We ran r2SCAN+U on As₂K₂MnO₆ (space group P2₁) and found that its density is 3.16 g/cm³.

Experiment gives BiSe (P-3m1) a formation enthalpy of -0.2389 eV/atom (298.15 K). We ran r2SCAN+D4 on BiSe (bismuth monoselenide) (space group R3̄m) and found that its energy of formation is -0.22 eV per atom.

When LiMg7B16 (space group P6/mmm) is calculated with DFT-r2SCAN, the net moment is 0.00 μB per atom.

When Au₄Ge₃P₅(100) (space group P1) is calculated with RPBE, the adsorption energy of H by RPBE is -0.32 eV, the adsorption energy of Cl by RPBE is -0.99 eV and the adsorption energy of H less that of Cl by RPBE is 0.67 eV.

When Ir₁₄Mo₁₀Ru₁₅Zn₂₁ (space group C2/m) (nonmagnetic calculation) is calculated with DFT-r2SCAN, the energy of formation is -0.20 eV per atom.

We ran DFT-r2SCAN on Ba₂S₂Se₂Zr (space group I4/mmm) and found that its computed band gap is 0.71 eV.

We ran DFT-HSE06 on Bi₂Hf₃₅O₉₆Sn₁₁ (space group P2) and found that its computed band gap is 1.84 eV.

We ran r2SCAN+rVV10 on VO₂F·H₂O (space group Pc) and found that its energy of formation is -1.99 eV per atom.

When BaLa5Hf12N18 (space group C2/m) is calculated with DFT-r2SCAN, the volume is 13.5 Å³ per atom.

We ran DFT-r2SCAN on InKO₂ (space group R3̄m) and found that its density is 5.33 g/cm³ and its cohesive energy is 4.04 eV/atom.

When V_O[0] in LiMg₂NiO₄ (space group Cmce) is calculated with r2SCAN+U, the change of the net moment by a vacancy is 1.11 μB.

When AlSi3C3NF (space group P-3m1) is calculated with r2SCAN+rVV10, the density is 3.11 g/cm³, the energy above competing phases is 151 meV/atom and the cohesive energy is 6.18 eV/atom.

Measurements on InGaO3 (C2/m) find a band gap of 3.3 eV (β-Ga2O3 type, approximate). When monoclinic InGaO3 (space group C2/m) is calculated with G0W0 with spin-orbit coupling, the computed band gap is 3.98 eV.

When KCuO₂ (potassium cuprate(III)) (space group Cmcm) is calculated with r2SCAN+U, the density is 3.24 g/cm³ and the energy above competing phases is -39 meV/atom.

When AsBeGaTe (space group I2₁2₁2₁) is calculated with DFT-r2SCAN, the binding energy of a hydrogen-like donor is 49.0 meV, the orbital radius of a hydrogen-like donor is 12.8 Å and the static permittivity that screens a point charge is 11.4.

We ran r2SCAN+rVV10 on As₂₂InMoSe₂₄Te₁₂ (space group P1) and found that its bulk modulus is 27 GPa.

We ran DFT-r2SCAN on Ge₂₃Hf₁₂Nb₃₇ (space group Pm) and found that its volume is 17.7 Å³ per atom.

When BaIrSi (space group Cmce) is calculated with DFT-r2SCAN, the energy of the cheapest swap of two unlike atoms is 2.29 eV.

When the (510) surface of YMgO (space group Cmce) is calculated with DFT-r2SCAN, the surface energy is 0.98 J/m².

We ran DFT-r2SCAN on CuGe₂ (space group Fm3̄m) and found that its density is 6.84 g/cm³, its energy above competing phases is 208 meV/atom, its cohesive energy is 3.68 eV/atom and its states at Fermi level is 0.36 per eV per atom.

When As₅Ba₂Cu₄Ru₂ (space group I4/mmm) is calculated with DFT-r2SCAN, the energy of formation is -0.55 eV per atom.

We ran DFT-r2SCAN on Ni₄Si₂Zr(211) (space group P4₂/mnm) (nonmagnetic calculation) and found that its surface energy is 2.15 J/m².

When Fe4BAs2 (space group I4/mcm) is calculated with a learned potential, on slabs that it relaxed and DFT didn't, the mean surface energy of the equilibrium shape, from slabs that a learned potential relaxed and DFT didn't is 1.23 J/m², the share of the equilibrium shape on its main form of face, from slabs that a learned potential relaxed and DFT didn't is 63 %, the flatness of the equilibrium shape, from slabs that a learned potential relaxed and DFT didn't is 1, the elongation of the equilibrium shape, from slabs that a learned potential relaxed and DFT didn't is 1.5 and the sphericity of the equilibrium shape, from slabs that a learned potential relaxed and DFT didn't is 0.87.

When C₂TaTi (space group I4₁/amd) is calculated with DFT-r2SCAN, the energy of formation is -0.90 eV per atom.

We ran DFT-r2SCAN on La₂N₃Ti(103) (space group Immm) and found that its surface energy is 0.57 J/m².

When LaSbSr₃Te₃ (space group P4/mmm) is calculated with r2SCAN+rVV10, the bulk modulus is 42 GPa.

When Al₂₃GdGe₆O₄₈ (space group Pm) is calculated with PBE0, the energy of formation is -2.83 eV per atom.

When AgCa₃GdO₁₆Pd₁₁ (space group Cm) is calculated with DFT-HSE06, the computed band gap is 0.61 eV.

We ran DFT-r2SCAN on CeRhAuSi (space group Cmcm) and found that its computed band gap is 0.00 eV.

When Al₂Pt₂SiZn (space group I4̄2d) is calculated with DFT-PBEsol, the volume is 16.6 Å³ per atom.

We ran r2SCAN+rVV10 on CuPt-ordered InGaAs2 (space group R3m) and found that its bulk modulus is 65 GPa.

When PbZr2O2 (space group I4/mmm) is calculated with DFT-r2SCAN (remark: the magnetic order is undecided), the net moment is 0.00 μB per atom.